Formula	Space group	Case	Functional	Result
actinium tantalum oxide (AcTaO$_{4}$)	I4$_{1}$/a	gap: HSE06	the Bethe-Salpeter equation (on r2SCAN's bands)	E$_{b}$^BSE (lowest singlet exciton) 1.384 eV; singlet–triplet exchange splitting of the lowest exciton 153.9 meV
RbSiF$_{5}$	Pna2$_{1}$	-	the Bethe-Salpeter equation (on r2SCAN's bands)	E$_{b}$^BSE (lowest singlet exciton) 1.768 eV; energy of the first bright exciton relative to the lowest singlet exciton 642 meV; energy difference ΔE between the first non-dark singlet state and the lowest singlet state 17 meV; total oscillator strength per unit volume of the lowest-energy bright exciton 1.14 per nm³; oscillator strength of the first bright exciton along its strongest polarization direction 3.4 per nm³; singlet–triplet exchange splitting of the lowest exciton 164.8 meV
platinum bromide (PtBr$_{4}$)	I4$_{1}$/a	gap: HSE06	the Bethe-Salpeter equation (on r2SCAN's bands)	E$_{b}$^BSE (lowest singlet exciton) 0.373 eV; energy of the first bright exciton relative to the lowest singlet exciton 5 meV; total oscillator strength per unit volume of the lowest-energy bright exciton 0.24 per nm³; oscillator strength of the first bright exciton along its strongest polarization direction 0.4 per nm³; singlet–triplet exchange splitting of the lowest exciton 249.3 meV
Li$_{2}$SiF$_{6}$	P$\bar{3}$1m	-	the Bethe-Salpeter equation (on r2SCAN's bands)	E$_{b}$^BSE (lowest singlet exciton) 2.290 eV; energy of the first bright exciton relative to the lowest singlet exciton 312 meV; total oscillator strength per unit volume of the lowest-energy bright exciton 5.08 per nm³; oscillator strength of the first bright exciton along its strongest polarization direction 15.2 per nm³; singlet–triplet exchange splitting of the lowest exciton 421.6 meV
rubidium gold fluoride (RbAuF$_{4}$)	I4/mcm	-	the Bethe-Salpeter equation (on r2SCAN's bands)	E$_{b}$^BSE (lowest singlet exciton) 4.676 eV; singlet–triplet exchange splitting of the lowest exciton 478.9 meV
BaMgNH	P4/nmm	gap: HSE06	the Bethe-Salpeter equation (on r2SCAN's bands)	E$_{b}$^BSE (lowest singlet exciton) 0.319 eV; energy of the first bright exciton relative to the lowest singlet exciton 314 meV; singlet–triplet exchange splitting of the lowest exciton 6.8 meV
SrTaO$_{2}$N	Pmc2$_{1}$	-	the Bethe-Salpeter equation (on r2SCAN's bands)	E$_{b}$^BSE (lowest singlet exciton) 0.209 eV; energy difference ΔE between the first non-dark singlet state and the lowest singlet state 6 meV; singlet–triplet exchange splitting of the lowest exciton 11.0 meV
Cs2TiBr6	Fm-3m	-	the Bethe-Salpeter equation (on r2SCAN's bands)	E$_{b}$^BSE (lowest singlet exciton) 1.447 eV; energy of the first bright exciton relative to the lowest singlet exciton 403 meV; total oscillator strength per unit volume of the lowest-energy bright exciton 0.78 per nm³; oscillator strength of the first bright exciton along its strongest polarization direction 0.8 per nm³; singlet–triplet exchange splitting of the lowest exciton 155.5 meV
rubidium lead thorium fluoride (Rb$_{2}$PbThF$_{8}$)	Pm	gap: HSE06	the Bethe-Salpeter equation (on r2SCAN's bands)	E$_{b}$^BSE (lowest singlet exciton) 1.541 eV; energy of the first bright exciton relative to the lowest singlet exciton 0.000 meV; total oscillator strength per unit volume of the lowest-energy bright exciton 2.06 per nm³; oscillator strength of the first bright exciton along its strongest polarization direction 6.2 per nm³; singlet–triplet exchange splitting of the lowest exciton 706.4 meV
LiBO$_{2}$	Cc	-	the Bethe-Salpeter equation (on r2SCAN's bands)	E$_{b}$^BSE (lowest singlet exciton) 1.387 eV; energy of the first bright exciton relative to the lowest singlet exciton 133 meV; energy difference ΔE between the first non-dark singlet state and the lowest singlet state 133 meV; total oscillator strength per unit volume of the lowest-energy bright exciton 0.19 per nm³; oscillator strength of the first bright exciton along its strongest polarization direction 0.6 per nm³; singlet–triplet exchange splitting of the lowest exciton 221.6 meV
Cs$_{3}$OCl	Cmcm	gap: HSE06	the Bethe-Salpeter equation (on r2SCAN's bands)	E$_{b}$^BSE (lowest singlet exciton) 0.628 eV; singlet–triplet exchange splitting of the lowest exciton 17.4 meV
cesium hafnium fluoride (Cs$_{2}$HfF$_{6}$)	Fm$\bar{3}$m	gap: HSE06	the Bethe-Salpeter equation (on r2SCAN's bands)	E$_{b}$^BSE (lowest singlet exciton) 3.431 eV; energy of the first bright exciton relative to the lowest singlet exciton 91 meV; energy difference ΔE between the first non-dark singlet state and the lowest singlet state 91 meV; total oscillator strength per unit volume of the lowest-energy bright exciton 0.63 per nm³; oscillator strength of the first bright exciton along its strongest polarization direction 0.6 per nm³; singlet–triplet exchange splitting of the lowest exciton 357.4 meV
CsTlWO4	Pnma	-	the Bethe-Salpeter equation (on r2SCAN's bands)	E$_{b}$^BSE (lowest singlet exciton) 1.174 eV; energy difference ΔE between the first non-dark singlet state and the lowest singlet state 71 meV; singlet–triplet exchange splitting of the lowest exciton 302.8 meV
strontium aluminum tantalum oxide (SrAlTaO$_{5}$)	C2/c	-	the Bethe-Salpeter equation (on r2SCAN's bands)	E$_{b}$^BSE (lowest singlet exciton) 1.267 eV; energy of the first bright exciton relative to the lowest singlet exciton 360 meV; total oscillator strength per unit volume of the lowest-energy bright exciton 0.70 per nm³; oscillator strength of the first bright exciton along its strongest polarization direction 2.1 per nm³; singlet–triplet exchange splitting of the lowest exciton 231.3 meV
CaLaH5	R3m	-	the Bethe-Salpeter equation (on r2SCAN's bands)	E$_{b}$^BSE (lowest singlet exciton) 0.185 eV; energy of the first bright exciton relative to the lowest singlet exciton 0.000 meV
Mg$_{3}$Sc$_{2}$Si$_{3}$O$_{12}$	I$\bar{4}$2d	-	the Bethe-Salpeter equation (on r2SCAN's bands)	E$_{b}$^BSE (lowest singlet exciton) 1.707 eV; energy of the first bright exciton relative to the lowest singlet exciton 255 meV; energy difference ΔE between the first non-dark singlet state and the lowest singlet state 79 meV; total oscillator strength per unit volume of the lowest-energy bright exciton 0.89 per nm³; oscillator strength of the first bright exciton along its strongest polarization direction 1.3 per nm³; singlet–triplet exchange splitting of the lowest exciton 64.4 meV